DFT results

Formula & System & Functional & Remark & Result \\
\hline
W Σ5 (001) twist GB (bcc) with Si & solute on the W site 1.1 Å away from the interface plane, boundary area of 1.00 nm² per solute atom & DFT-r2SCAN & this method missed its lab check & E_seg relative to a substitutional site in bulk W (negative if bound) -1.16 eV \\
Re at the coincidence interface of W(001) with TiN(001) & one solute atom per 0.80 nm², matched at 8:9 surface cells, rotated by 45°, TiN strained by -0.2% and -0.2% & DFT-r2SCAN & not checked against measurements; an idealized interface, with no sites tried inside the TiN & segregation energy at the preferred site with respect to the substitutional position in bulk W (negative = exothermic) -0.50 eV \\